Q: What does r²SCAN give for InPd2Gd2 (space group P4/mbm, tetragonal)?
A: The centre of the filled Pd d states is -3.38 eV.

Task: estimate the r²SCAN result for InPd2Zr2 (space group P4/mbm, tetragonal).
Answer: centre of the filled Pd d states -3.97 eV